Mo2Ta [I4/mmm, no. 139] | DFT-r2SCAN | density: 12.64 g/cm³ | energy above competing phases: -7 meV/atom | cohesive energy: 6.59 eV/atom | states at Fermi level: 0.37 per eV per atom
AuPb2Sr2 [C2/m, no. 12] | DFT-HSE06 | calculated band gap: 0.00 eV
Ir3Zr5 [P63/mcm, no. 193] | DFT-r2SCAN | shear modulus: 50 GPa | Young's modulus: 137 GPa
Ge2O6Sn [P42/mnm, no. 136] | DFT-r2SCAN | volume: 10.2 Å³ per atom
tetra-auricupride (AuCu) | DFT-r2SCAN | shear modulus: 28 GPa | Young's modulus: 80 GPa; vs lab value: AuCu (fcc, Fm-3m): Young's modulus = 102.97 GPa (polycrystal)
AgIn3Sb2Te2 [P-4m2, no. 115] | r²SCAN+rVV10 | volume: 34.1 Å³ per atom
hafnium oxysulfide [P213, no. 198] | DFT-r2SCAN | volume: 15.3 Å³ per atom
D019 GaTi3 [P63/mmc, no. 194] | DFT-r2SCAN | density: 5.48 g/cm³ | energy above competing phases: -1 meV/atom | cohesive energy: 4.57 eV/atom | states at Fermi level: 0.60 per eV per atom
Gd2NiO4 [I4/mmm, no. 139] | r²SCAN+U | formation energy: -2.93 eV per atom
scheelite-type BaMoO4 [I41/a] | AFQMC on cohesion (with the RPA's size correction) | cohesive energy by AFQMC: 5.91 eV per atom | share of the cohesive energy that comes from correlation: 49.1 %
Li5S8Zr3 [R-3m, no. 166] | DFT-r2SCAN | shear modulus: 36.7 GPa | Young's modulus: 91 GPa
(30-32)-oriented CrO6ScTe surface [P321, no. 150] | DFT-r2SCAN | surface energy: 1.45 J/m²
(001)-oriented AgAlGeSe4 surface [I-4, no. 82] | DFT-r2SCAN | surface energy: 0.55 J/m²
CaIn5Ni [P4/mmm, no. 123] | revTPSS | density: 7.26 g/cm³ | states at Fermi level: 0.37 per eV per atom
magnesium metaborate [C2/c, no. 15] | DFT-HSE06 | calculated least direct gap: 9.12 eV
CaTi2O4-type iron(II,III) oxide, u: 5.2, double counting: following, bands: pbesol, kelvin: 600 | PBEsol+DMFT at 600 K with U = 5.2 eV, paramagnetic | paramagnet's largest lasting local moment along one axis by DMFT: 4.67 μB | largest instantaneous local moment along one axis by DMFT: 4.70 μB
tetragonal copper cadmium germanium selenide | DFT-r2SCAN | density: 5.63 g/cm³ | energy above competing phases: 3 meV/atom; vs lab value: density = 5.45 g/cm³ (α, stannite type)
hexagonal Y2O2S [P-3m1] | diffusion Monte Carlo on cohesion (with LDA's fixed nodes) | cohesive energy by diffusion Monte Carlo: 6.99 eV per atom
Sr2PbO4 [Pbam], (101) surface | r²SCAN+rVV10 | surface energy: 1.01 J/m²
KNaTe [Pnma, no. 62] | G0W0 with spin-orbit coupling | calculated band gap: 3.71 eV
antiperovskite lithium oxybromide [Pm-3m, no. 221] | DFT-r2SCAN | magnetic moment: 0.00 μB per atom
Mn3S4Se2 [P3m1, no. 156] | DFT-r2SCAN | formation energy: -0.74 eV per atom
ordered ZnSe0.8S0.2 [I-4, no. 82] | r²SCAN+rVV10 | shear modulus: 31 GPa | Young's modulus: 81 GPa
ordered Ge0.75Si0.25 [P-4m2, no. 115] | DFT-HSE06 | calculated least direct gap: 1.18 eV